1. rhombohedral KGeSb (#166): strained cells' levels (r²SCAN, without spin-orbit coupling) electron deformation potential 2.3 eV
2. orthorhombic AgCuB$_{2}$Se$_{4}$ (#17): strained cells' levels (r²SCAN, without spin-orbit coupling) electron deformation potential 2.7 eV